DFT results

Si(001)-2×1 with adsorbed H on all spectator sites, band of the umbrella of SiH3 bonded to Ge (one mode per cell) at the reacting site after the step SiH4(g) → SiH3* + H* (at the two atoms of one dimer (bare Si and bare Ge)), cell covering 2.4 square nanometres; PBEsol (remark: the product may have lower forms); harmonic wavenumber 801 cm-1